First-principles data

Task: estimate the r²SCAN result for the (11-22)[1-100] symmetric tilt grain boundary in hcp Ti (remark: not checked against measurements; r2SCAN puts another bulk phase lower; may depend on the cell's size; the boundary is a wide layer).
Answer: work of separation to the crystal's plain, relaxed faces 4.14 J/m²

Q: What does HSE06 give for a zinc antisite on the gallium site in monoclinic IGZO [P2/m, no. 10] (ordered-cation model, N↑ − N↓ equivalent to 2 μB at q = +1 and 1 μB at q = 0, q = +1 not in its lowest-energy configuration but a metastable one)?
A: The mass-weighted displacement ΔQ between the charge states (+1/0) is 2.58 amu^½ Å and the largest displacement of an atom between the charge states (+1/0) is 0.14 Å.

Q: What does r2SCAN ΔSCF on r2SCAN+rVV10 geometries give for an O atom (in ClMoO2; bonded to Mo, and to La of the surface; one of 2 alike) of the adsorbed product of the step MoO2Cl2 → MoO2Cl* + Cl* on pristine (0001) facet of hexagonal-phase La<sub>2</sub>O<sub>3</sub> (coverage 0.83 × 10¹⁴ cm⁻²) (remark: not checked against measurements; the product may have lower forms; a little less sure, as it converged slowly)?
A: The core-level O 1s binding-energy shift (relative to O bonded to Mo in gaseous MoO2Cl2) is -4.07 eV and the final-state (screening) part of the O 1s shift (relative to O bonded to Mo in gaseous MoO2Cl2) is -1.40 eV.

Task: estimate the RPBE result for interstitial boron at the coincidence boundary between RuAl(110) and the Si-terminated (111) surface of 3C-SiC (1.64 nm² of interface per solute atom, surface cell ratio 13:20, relative rotation 16.1°, residual SiC strain 0.8% / -1.3%) (remark: the same calculation in r2SCAN missed its lab check; an idealized interface, with no sites tried inside the SiC; a lower, rearranged form isn't counted).
Answer: Rice-Wang change in the work of separation per solute atom (negative if embrittling) (solute on the RuAl fracture surface) 0.30 eV

Q: What does r2SCAN+rVV10 give for an isolated slab with 8 metal-atom layers built from bulk ferroelectric Pca21 ZrO<sub>2</sub> in the (111) orientation (polarization along c, 1 F⁻ adsorbed on the positive surface and 1 O replaced by F on the negative surface per 46 Å² cell) (remark: not checked against measurements)?
A: The polar displacement in the film's middle as a share of the bulk's (along the bulk's direction) is 103 %, the polar displacement of the cations relative to the anions in the film's middle (in-plane magnitude) is 0.236 Å and the polar displacement of the cations relative to the anions in the film's middle (toward the positive face) is 0.181 Å.

Task: estimate the r2SCAN+rVV10 result for Al5/Pt(111) (most stable cluster geometry obtained, surface reaction not included) (remark: this method missed its lab check; the program warned about an electronic state).
Answer: binding energy per atom against isolated adatoms (positive if bound) -0.14 eV, energy per atom relative to the bulk metal -1.40 eV, binding energy per atom against free atoms (positive if bound) 5.14 eV and energy to split into adsorbed clusters of 3 and 2 atoms -0.31 eV

Task: estimate the HSE06 result for an O vacancy near the interface of monoclinic HfO<sub>2</sub>(001) on amorphous SiO<sub>2</sub> (2-coordinated site (all Si) in amorphous SiO<sub>2</sub>, 6.2 Å away from interface 1) (remark: one site in one model; includes a wider rearrangement of the stack; not converged with the cell's size; this method missed its lab check; includes rebonding).
Answer: mass-weighted displacement ΔQ between the charge states (+2/0) 18.7 amu^½ Å

Q: What does r2SCAN with HSE06 band edges give for a potassium substitutional on silicon in orthorhombic disilicon dinitride oxide [Cmc2<sub>1</sub>, no. 36] (remark: the host's gap may be too narrow; the carriers probably lie mostly on the host's atoms)?
A: The transition level above valence band (+2/+1) is 1.08 eV, the transition level below conduction band (+2/+1) is 5.53 eV, the transition level above valence band (+1/-1) is 1.57 eV, the transition level below conduction band (+1/-1) is 5.05 eV, the transition level above valence band (-1/-2) is 2.74 eV and the transition level below conduction band (-1/-2) is 3.87 eV.

Task: estimate the RPBE result for a titanium vacancy defect in tetragonal titanium trialuminide [I4/mmm, no. 139] (D0₂₂ phase) (remark: the same calculation in r2SCAN missed its lab check on diffusion in compounds).
Answer: effective formation energy (stoichiometric crystal at 300 °C) 1.30 eV

Task: estimate the PBE0-D3(BJ)/SMD//B3LYP-D4 result for the reaction in which H<sub>2</sub>O<sub>2</sub> oxidizes the Si-Si bond of the silicon model cluster SiH<sub>2</sub>(OH)-Si(OH)<sub>3</sub> in water (3 addl. explicit H2O, 1 M etchant, alt. path (not lowest found), stepwise oxidation) (remark: this method missed its lab check).
Answer: Gibbs energy barrier at 25 °C (largest rise from the reactants or any minimum reached first) 74.7 kJ/mol

Task: estimate the ωB97M-V//r2SCAN+rVV10 result for the reaction [C4H10N]* + MoO2Cl2 → Cl* + [C4H10N]MoO2Cl at a full inhibitor layer of butylamine (bound by BuNH2 + OH* → C4H10N* + H2O; 3.6 per nm²) on amorphous Al2O3 with 7.2 OH per nm² (1.11 nm² cell) (remark: not checked against measurements; from a constrained structure, not a true saddle; one patch of a glass that a learned potential made; the slab has a lower form).
Answer: transition-state energy (relative to the separated reactants) 0.43 eV and activation barrier (from the adsorbed state) 1.45 eV

Task: estimate the r2SCAN+rVV10//rev-vdW-DF2 result for Ru(C2H5)Cp(CO)2 adsorbed on Ru(10-11) (remark: the same calculation in rev-vdW-DF2 missed its lab check on binding energies; some starts fell apart, so it may be short-lived).
Answer: harmonic free energy of adsorption at 10 Pa (200 °C) -2.39 eV, harmonic free energy of adsorption at 10 Pa (300 °C) -2.07 eV and harmonic free energy of adsorption at 10 Pa (400 °C) -1.74 eV

Task: estimate the r2SCAN on HSE06 geometries result for a manganese substitutional on silicon in 4H-silicon carbide (4H polytype, charge -2, spin 5/2, on the hexagonal site of Si, about C3v symmetry, nucleus: C with 4 Si at 1.86 to 1.90 Å, 4.78 Å from the atom with the most spin, mean of 9 alike) (remark: in a test radical the isotropic part was over 25% off the all-electron value).
Answer: isotropic ¹³C hyperfine coupling a 2.48 MHz and axial ¹³C hyperfine coupling b (A∥ = a + 2b) 0.35 MHz

Q: What does ωB97M-V//ωB97X-D3(BJ) give for gaseous W(NtBu)(NMe2) (name: (tert-butylimido)(dimethylamido)tungsten) (remark: a ground state's spin is unsure; spin-contaminated)?
A: The change in the cation's energy on relaxing from the neutral's geometry is -0.87 eV.

Q: What does HSE06 on r2SCAN+rVV10 geometries give for Mg-doped, O-deficient tetragonal Hf<sub>0.5</sub>Zr<sub>0.5</sub>O<sub>2</sub> (P42/nmc) with Mg on 3.12% of cation sites and compensating vacancies on 1.56% of O sites (epitaxially strained to the (111) plane of the polar phase at -3% biaxial strain, in its own lowest-energy orientation, single Zr<sub>16</sub>Hf<sub>15</sub>MgO<sub>63</sub> SQS) (remark: not checked against measurements; the tetragonal cell is distorted, and is tetragonal only on average)?
A: The highest filled level relative to the polar Pca21 film's (aligned at the anions) is -0.05 eV and the lowest empty level relative to the polar Pca21 film's (aligned at the anions) is 0.01 eV.

Task: estimate the HSE06 result for cubic Mg<sub>4</sub>Ir<sub>7</sub>As<sub>6</sub> [Im-3m, no. 229] (DFT-r2SCAN optimised crystal structure).
Answer: ballistic conductance per area (across the (001) plane) 0.234 ×10¹⁵ S/m², ballistic conductance per area (across the (110) plane) 0.260 ×10¹⁵ S/m² and ballistic conductance per area (across the (111) plane) 0.276 ×10¹⁵ S/m²